DFT results

Zn₈Au₂Ir in Immm; r²SCAN; real dielectric function ε_1(633 nm) -8.4; imaginary part of the dielectric function at 633 nm 17
Ca3Au4In2 in C2/m; r²SCAN; real dielectric function ε_1(633 nm) -2.8; imaginary part of the dielectric function at 633 nm 14